Computed values

Crystal  Symmetry  Theory  E_form [eV per atom]  lab value
cubic NaF  F4̄3m  r2SCAN meta-GGA  -2.81  NaF (NaCl type, Fm-3m): formation enthalpy = -136 kcal/mol (298 K)
MgZn7Ni8O16  R-3m  r2SCAN+U  -1.50  -
orthorhombic KOCN  Ima2  PBE0  -0.99  -
Y3Ni6Zn5  Immm  r2SCANh  -0.36  -
trigonal NiAl₂Se₄  P3̄m1  r2SCAN+rVV10  -0.80  -
hexagonal Hf₃Os₃GeSb₂  P6̄2m  r2SCAN meta-GGA  -0.38  -
K2P  R-3m  r2SCAN meta-GGA  -0.40  -
AuIn2PSe2  I-4m2  r2SCAN+rVV10  -0.33  -
triclinic Na₄Ge₂Se₅  P1̄  r2SCAN+rVV10  -0.95  -
MgPt5As  P4/mmm  r2SCAN meta-GGA  -0.54  -
cubic Fe₆₄SnSi₆₃  Pm3̄m  DFT (PBEsol)  -0.59  -
trigonal Nb₂CF₂  P3̄m1  r2SCAN meta-GGA  -1.88  -